Within DFT-r2SCAN, intermetallic Ba<sub>3</sub>Ag<sub>4</sub>Al<sub>4</sub> in I-43m, #217 is found to have a wavelength of the reflectance dip of 420 nm and a R at the reflectance dip of 46 %.
Within DFT-r2SCAN, TlSc<sub>3</sub>N<sub>2</sub> (thallium scandium nitride) in P6<sub>3</sub>/mmc, #194 is found to have a wavelength of the reflectance dip of 410 nm and a R at the reflectance dip of 26 %.
AuSb<sub>2</sub>Se in Pmmm, #47 was studied in DFT-r2SCAN, where its wavelength of the reflectance dip equals 630 nm and its R at the reflectance dip equals 69 %.
Within DFT-r2SCAN, intermetallic Hf<sub>3</sub>Cu<sub>2</sub>Al<sub>4</sub> in C2/m, #12 is found to have a wavelength of the reflectance dip of 410 nm and a R at the reflectance dip of 44 %.